DFT results

Calculations on Ta8W in I4/mmm with r²SCAN yield a mean onsite force constant of the tantalum atoms of 173 N/m and a mean onsite force constant of the tungsten atoms of 206 N/m.

Calculations on NaSr2IO6 in P21/c with r²SCAN yield a mean onsite force constant of the sodium atoms of 82 N/m, a mean onsite force constant of the strontium atoms of 105 N/m, a mean onsite force constant of the iodine atoms of 928 N/m and a mean onsite force constant of the oxygen atoms of 212 N/m.

Calculations on CaFeAsF in P4/nmm with r²SCAN yield a mean onsite force constant of the calcium atoms of 90 N/m, a mean onsite force constant of the iron atoms of 140 N/m, a mean onsite force constant of the arsenic atoms of 144 N/m and a mean onsite force constant of the fluorine atoms of 83 N/m.

With r2SCAN+rVV10, we obtain for antifluorite Na2Se in Fm-3m a mean onsite force constant of the sodium atoms of 38 N/m and a mean onsite force constant of the selenium atoms of 66 N/m.

Calculations on Cs2NaBi in P63/mmc with r2SCAN+rVV10 yield a mean onsite force constant of the cesium atoms of 23 N/m, a mean onsite force constant of the sodium atoms of 20 N/m and a mean onsite force constant of the bismuth atoms of 37 N/m.

With r²SCAN, we obtain for Y3ReO7 in C2221 a mean onsite force constant of the yttrium atoms of 219 N/m, a mean onsite force constant of the rhenium atoms of 577 N/m and a mean onsite force constant of the oxygen atoms of 197 N/m.

Calculations on PtSi3As2 in P1 with r²SCAN yield a mean onsite force constant of the platinum atoms of 247 N/m, a mean onsite force constant of the silicon atoms of 203 N/m and a mean onsite force constant of the arsenic atoms of 210 N/m.

With r2SCAN+rVV10, we obtain for β-V2O5 in P21/m a mean onsite force constant of the vanadium atoms of 573 N/m and a mean onsite force constant of the oxygen atoms of 264 N/m.

With r²SCAN, we obtain for Y2GeO5 in C2/c a mean onsite force constant of the yttrium atoms of 232 N/m, a mean onsite force constant of the germanium atoms of 612 N/m and a mean onsite force constant of the oxygen atoms of 226 N/m.

With r²SCAN, we obtain for GeSi64 in P-43m a mean onsite force constant of the germanium atoms of 71 N/m and a mean onsite force constant of the silicon atoms of 208 N/m.

Calculations on Ag2HfS3 in Cmce with r²SCAN yield a mean onsite force constant of the silver atoms of 45 N/m, a mean onsite force constant of the hafnium atoms of 147 N/m and a mean onsite force constant of the sulfur atoms of 119 N/m.

Calculations on AgCoCr4Se8 in F-43m with r²SCAN yield a mean onsite force constant of the silver atoms of 88 N/m, a mean onsite force constant of the cobalt atoms of 116 N/m, a mean onsite force constant of the chromium atoms of 149 N/m and a mean onsite force constant of the selenium atoms of 127 N/m.

With r²SCAN, we obtain for Ba4Al5 in P63/mmc a mean onsite force constant of the barium atoms of 47 N/m and a mean onsite force constant of the aluminum atoms of 69 N/m.

With r2SCAN+rVV10, we obtain for Ag2In2TeS3 in C2 a mean onsite force constant of the silver atoms of 46 N/m, a mean onsite force constant of the indium atoms of 145 N/m, a mean onsite force constant of the tellurium atoms of 121 N/m and a mean onsite force constant of the sulfur atoms of 125 N/m.

With r²SCAN, we obtain for WZ AlAs a mean onsite force constant of the aluminum atoms of 160 N/m and a mean onsite force constant of the arsenic atoms of 176 N/m.

Calculations on C7H6CuN4 in Cmcm with r2SCAN+rVV10 yield a mean onsite force constant of the copper atoms of 243 N/m, a mean onsite force constant of the carbon atoms of 798 N/m, a mean onsite force constant of the nitrogen atoms of 634 N/m and a mean onsite force constant of the hydrogen atoms of 225 N/m.